Simulation summary

removal of OH from gaseous RuO2(OH) to leave RuO2 by CCSD(T)//ωB97X-D3(BJ) (remark: not checked against measurements; some of this molecule's thresholds have a large triples correction) -> bond dissociation energy at 0 K 3.30 eV
gas-phase dissociation HiPr-fmd → CH3CHNCHNHCH(CH3)2 + CH3, parent molecule: N,N'-diisopropylformamidine by B2GP-PLYP-D3(BJ)//ωB97X-D3(BJ) (remark: not checked against measurements) -> bond dissociation energy at 0 K 3.23 eV